Calculated properties

Within r²SCAN molecular dynamics, the Si PKA in Si3N4 (β-Si3N4 structure, bonded to 4 N, 182-atom cell at 0 K, kicked about 3° off [0001], 31° from pointing at a bonded neighbour, on a line that passes 0.1 Å from the Si atom 2.9 Å ahead) (remark: not checked against measurements; from the kinematics of one head-on collision with a free atom) is found to have a minimum Xe ion energy to give the threshold recoil (for any lasting damage) of 176 eV and a minimum electron energy to give the threshold recoil (for any lasting damage) of 752 keV.